First-principles data

DFT-r2SCAN predicts that AuCoSb2 (space group #164) has an elastic constant (C11) of 151 GPa, an elastic constant (C12) of 79.3 GPa, an elastic constant (C13) of 58.7 GPa, an elastic constant (C33) of 178 GPa, an elastic constant (C44) of 19.8 GPa and an elastic constant (C14) of 10.1 GPa.